Ba2TiMnO6 (Fm-3m, cubic), Pb on the Ba site (Pb_Ba), 1 in every 8 substituted
functional: WC
remark: not the ground state; doubtful: it includes the strain energy of another functional's geometry
substitution energy: 4.41 eV

MoB4 (molybdenum boride) (Immm, #71), zinc incorporated on the boron sublattice, substituted fraction x = 1/20
functional: PET-MAD-S 1.6 (machine-learned potential)
substitution energy: 1.99 eV

W3MoS2Se6 (P3m1), As substituting for S (next to 3 Mo), 1 in 6
functional: DFT-LDA
remark: doubtful: it includes the strain energy of another functional's geometry
substitution energy: 2.03 eV

TiRuO4 (Cmmm, orthorhombic), In on the Ti site (In_Ti), 1 in every 4 substituted
functional: revTPSS
remark: doubtful: it includes the strain energy of another functional's geometry
substitution energy: 5.13 eV

Sn7Si (P-43m, cubic), C on the Si site (C_Si), 1 in every 4 substituted
functional: PBEsol+D3(BJ)
remark: doubtful: it includes the strain energy of another functional's geometry
substitution energy: 2.49 eV

Ga4PAs2Sb (P3m1, trigonal), C on the P site (C_P), 1 in every 4 substituted
functional: PBE+D3
remark: doubtful: it includes the strain energy of another functional's geometry
substitution energy: 2.74 eV

CrAsBr (P3m1, trigonal), S on the Br site (S_Br), 1 in every 9 substituted
functional: MACE-MPA-0 (machine-learned potential)
remark: doubtful: it includes the strain energy of another functional's geometry
substitution energy: 0.49 eV

CdSiCTe (P3m1, trigonal), Al on the Si site (Al_Si), 1 in every 9 substituted
functional: DFT (PBEsol)
substitution energy: -0.63 eV

MgAgAs-type TiPtGe, Ir on the Pt site (Ir_Pt), 1 in every 8 substituted
functional: DFT (PBEsol)
remark: doubtful: it includes the strain energy of another functional's geometry
substitution energy: 0.72 eV

PtTe2 (P-3m1, trigonal), Br on the Te site (Br_Te), 1 in every 18 substituted
functional: DFT (PBE)
remark: doubtful: it includes the strain energy of another functional's geometry
substitution energy: 0.36 eV

TiTaC2 (R-3m, rhombohedral), P on the C site (P_C), 1 in every 14 substituted
functional: SCAN
remark: doubtful: it includes the strain energy of another functional's geometry
substitution energy: 1.62 eV

Mg3CdS4 (R3m, rhombohedral), Cu on the Cd site (Cu_Cd), (111)-oriented, in-plane biaxial strain of -1.5%, 1 of 4 sites doped
functional: PBEsol+D3
remark: doubtful: it includes the strain energy of another functional's geometry
substitution energy: 2.03 eV

Mo (Im-3m, cubic), Mn substitutional (Mn_Mo), 1 in every 32 substituted
functional: r2SCAN meta-GGA
remark: doubtful: it includes the strain energy of another functional's geometry
substitution energy: 0.29 eV

Ba2ZrRuO6 (P4/mmm, tetragonal), Ca on the Ba site (Ca_Ba), 1 in every 8 substituted
functional: r2SCAN+rVV10
remark: doubtful: it includes the strain energy of another functional's geometry
substitution energy: 0.83 eV

MgPbSSe (R3m, rhombohedral), As on the S site (As_S), 1 in every 7 substituted
functional: DFT (PBE)
substitution energy: 1.86 eV

Mg2Hf3O8 (P63mc, hexagonal), In on the Mg site (In_Mg) (4-fold site), 1 in every 4 substituted
functional: DFT (PBEsol)
remark: doubtful
substitution energy: 4.13 eV